DFT results

CaCuPdF6 [P4_2nm]
functional: r2SCAN+U
quadrupole coupling size (Cu): 157 MHz
highest NQR line (Cu): 79.3 MHz

CuNiInF6 [P-31c]
functional: r2SCAN+U
quadrupole coupling size (Ni): 0.604 MHz
highest NQR line (Ni): 0.302 MHz
field gradient Vzz (In): 6.58 ×10²¹ V/m²
field gradient's asymmetry (In): 0.00
quadrupole coupling size (In): 123 MHz
highest NQR line (In): 20.5 MHz

Sr2CuAu3As4 [P-4m2]
functional: r2SCAN meta-GGA
quadrupole coupling size (Cu): 0.379 MHz
highest NQR line (Cu): 0.190 MHz

ZnVSi2O6 [C2/c]
functional: r2SCAN+U
quadrupole coupling size (V): 2.52 MHz
highest NQR line (V): 0.524 MHz
field gradient Vzz (Si): -2.49 ×10²¹ V/m²
field gradient's asymmetry (Si): 0.31

ZnNiMoO(PO4)2 [Pnma]
functional: r2SCAN+U
quadrupole coupling size (Ni): 7.53 MHz
highest NQR line (Ni): 3.79 MHz
field gradient Vzz (Mo): -18.6 ×10²¹ V/m²
field gradient's asymmetry (Mo): 0.43
quadrupole coupling size (Mo): 9.90 MHz
highest NQR line (Mo): 2.87 MHz

Li6AmO6 [R-3m]
functional: r2SCAN meta-GGA
quadrupole coupling size (O): 3.32 MHz
highest NQR line (O): 0.976 MHz

SrMgPt [P-62m]
functional: r2SCAN meta-GGA
quadrupole coupling size (Mg): 3.48 MHz
highest NQR line (Mg): 0.962 MHz

Zn4O3S [I-42m]
functional: r2SCAN meta-GGA
quadrupole coupling size (S): 1.33 MHz
highest NQR line (S): 0.664 MHz

Rb2Li2CeTe4 [C2/m]
functional: r2SCAN+rVV10
quadrupole coupling size (Li): 0.030 MHz
highest NQR line (Li): 0.015 MHz

Ba2SrFe2O6 [I4/mmm]
functional: r2SCAN+U
quadrupole coupling size (Sr): 38.3 MHz
highest NQR line (Sr): 6.38 MHz
field gradient Vzz (Fe): 3.11 ×10²¹ V/m²
field gradient's asymmetry (Fe): 0.00

LaFeGeN [P4/nmm]
functional: r2SCAN meta-GGA
quadrupole coupling size (N): 1.32 MHz
highest NQR line (N): 0.987 MHz

C15H14N2OS [P-1]
functional: r2SCAN+rVV10
quadrupole coupling size (S): 32.2 MHz
highest NQR line (S): 18.6 MHz

Pt6InBi [P4/mmm]
functional: r2SCAN meta-GGA
quadrupole coupling size (Bi): 53.7 MHz
highest NQR line (Bi): 8.95 MHz

KBa2NpS5 [Immm]
functional: r2SCAN+rVV10
quadrupole coupling size (Ba): 41.1 MHz
highest NQR line (Ba): 20.7 MHz

La3MgN [Cmmm]
functional: r2SCAN+rVV10
quadrupole coupling size (N): 0.077 MHz
highest NQR line (N): 0.064 MHz

Ba2MgAg4Zn3 [P-4m2]
functional: r2SCAN meta-GGA
quadrupole coupling size (Mg): 3.14 MHz
highest NQR line (Mg): 0.943 MHz

BiCuMo2O8 [P1]
functional: r2SCAN meta-GGA
quadrupole coupling size (Cu): 35.5 MHz
highest NQR line (Cu): 18.3 MHz

BaNi2Ga2 [Fddd]
functional: r2SCAN meta-GGA
quadrupole coupling size (Ni): 4.06 MHz
highest NQR line (Ni): 2.27 MHz
field gradient Vzz (Ga): 9.50 ×10²¹ V/m²
field gradient's asymmetry (Ga): 0.29
quadrupole coupling size (Ga): 39.3 MHz
highest NQR line (Ga): 19.9 MHz

SrIn2Sn2 [I4/mmm]
functional: r2SCAN meta-GGA
quadrupole coupling size (In): 147 MHz
highest NQR line (In): 24.5 MHz
field gradient Vzz (Sn): -14.4 ×10²¹ V/m²
field gradient's asymmetry (Sn): 0.00

Mg2Ir4In2B [I4/mmm]
functional: r2SCAN meta-GGA
quadrupole coupling size (In): 102 MHz
highest NQR line (In): 17.0 MHz
field gradient Vzz (B): 2.19 ×10²¹ V/m²
field gradient's asymmetry (B): 0.00
quadrupole coupling size (B): 2.15 MHz
highest NQR line (B): 1.07 MHz

Ca3ZrNb2N6 [C2/m]
functional: r2SCAN meta-GGA
quadrupole coupling size (Nb): 10.2 MHz
highest NQR line (Nb): 1.70 MHz

Mg3IrPd2Ga3 [P-62m]
functional: r2SCAN meta-GGA
quadrupole coupling size (Ga): 30.0 MHz
highest NQR line (Ga): 15.2 MHz

SrMgAuZn2 [Imm2]
functional: r2SCAN meta-GGA
quadrupole coupling size (Mg): 2.33 MHz
highest NQR line (Mg): 0.630 MHz

Ba3ZnON2 [P4/mmm]
functional: r2SCAN meta-GGA
quadrupole coupling size (O): 1.43 MHz
highest NQR line (O): 0.430 MHz
field gradient Vzz (N): 2.75 ×10²¹ V/m²
field gradient's asymmetry (N): 0.00
quadrupole coupling size (N): 1.36 MHz
highest NQR line (N): 1.02 MHz

Cs2TlTiOF5 [I4mm]
functional: r2SCAN meta-GGA
quadrupole coupling size (O): 1.04 MHz
highest NQR line (O): 0.311 MHz

RuIr6Zn [P4/mmm]
functional: r2SCAN meta-GGA
quadrupole coupling size (Zn): 3.91 MHz
highest NQR line (Zn): 1.17 MHz

Na4ZnCr3O8 [R-3m]
functional: r2SCAN+U
quadrupole coupling size (Cr): 6.55 MHz
highest NQR line (Cr): 3.73 MHz

K2HgCl2F2 [Pbam]
functional: r2SCAN meta-GGA
quadrupole coupling size (Cl): 15.8 MHz
highest NQR line (Cl): 7.92 MHz
field gradient Vzz (F): 5.90 ×10²¹ V/m²
field gradient's asymmetry (F): 0.00

HfTiIr [Imma]
functional: r2SCAN meta-GGA
quadrupole coupling size (Ti): 18.1 MHz
highest NQR line (Ti): 3.87 MHz

InPuVCl6 [P-31c]
functional: r2SCAN+U
quadrupole coupling size (V): 0.217 MHz
highest NQR line (V): 0.044 MHz
field gradient Vzz (Cl): -5.91 ×10²¹ V/m²
field gradient's asymmetry (Cl): 0.47
quadrupole coupling size (Cl): 11.7 MHz
highest NQR line (Cl): 6.04 MHz

tetragonal SrRuO3 [I4/mcm]
functional: r2SCAN meta-GGA
quadrupole coupling size (Ru): 12.7 MHz
highest NQR line (Ru): 3.81 MHz

SrHfTe3 [Pnma]
functional: r2SCAN+rVV10
quadrupole coupling size (Hf): 676 MHz
highest NQR line (Hf): 145 MHz